Task: estimate the HSE12s result for RuAl7 (Pmmm).
Answer: density of states within about 0.2 eV of the Fermi level 0.344 states/eV per atom

Q: What does BLYP give for Ir6Zn3ZrAl2 (Immm) ((100) biaxial strain, ε = -1.5%)?
A: The calculated band gap is 0.00 eV.

Task: estimate the DFT (r2SCAN) result for Mn3Ni2 (P4/mmm) (remark: doubtful).
Answer: volume 12.9 Å³ per atom

Task: estimate the DFT (r2SCAN) result for LaAlSe2 (Pmn2_1).
Answer: volume 24.5 Å³ per atom

Task: estimate the DFT (r2SCAN) result for ZnGePAs (R3m).
Answer: formation energy -0.21 eV per atom

Q: What does DFT-PBEsol give for AgTlGeF6 (P312)?
A: The mean electron effective mass is 0.61 electron masses.

Task: estimate the hybrid DFT (HSE06) result for RbCsPtF6 (P312).
Answer: lowest optical phonon at the zone centre (negative if imaginary) -40.20 cm⁻¹

Q: What does BLYP give for Cu2ZnSiS2Se2 (Fmm2) ((001) biaxial strain, ε = -1%)?
A: The volume is 21.2 Å³ per atom.

Task: estimate the DFT (r2SCAN) result for CrMoPt8 (P4/m).
Answer: volume 15.1 Å³ per atom

Task: estimate the hybrid DFT (HSE06) result for ordered ZnSe0.5Te0.5 (P3m1).
Answer: calculated smallest direct gap 1.447 eV and hole mass (harmonic mean over directions) 0.325 m_e
Experiment gives ZnSe0.5Te0.5 (alloy, F-43m) a band gap of 2.3 eV.

Task: estimate the DFT-PBEsol result for Tl2PbI2Cl2 (Cm).
Answer: mean electronic relative permittivity 5.058 and long-wavelength refractive index (mean over directions) 2.249

Q: What does PET-MAD-S 1.6 (machine-learned potential) give for SnGe5S2Te4 (Cm)?
A: The bulk modulus is 29 GPa.

Task: estimate the DFT-PBEsol result for Ni2PtMn (P4/mmm).
Answer: density of states within about 0.2 eV of the Fermi level 1.035 states/eV per atom, mean Fermi velocity 2.746 10⁵ m/s, spin polarisation near the Fermi level 17.60 %, shear modulus (Hill average) 105.7 GPa, Young's modulus (Hill average) 272.6 GPa and elastic constant C11 307.4 GPa

Q: What does SOGGA give for Ba2IrH5 (I4mm)?
A: The formation energy is -0.58 eV per atom.

Task: estimate the DFT-PBEsol result for CaRh3Ga2 (P6/mmm) (lattice parameters set to LaRh3Ga2 values).
Answer: resistivity at 300 K 22.6 μΩ cm

Q: What does DFT-PBEsol give for YNaOS (R-3m)?
A: The hole mass (harmonic mean over directions) is 2.573 m_e, the shear modulus (Hill average) is 36.58 GPa, the Young's modulus (Hill average) is 92.08 GPa, the elastic constant C11 is 119.1 GPa and the elastic constant C12 is 53.58 GPa.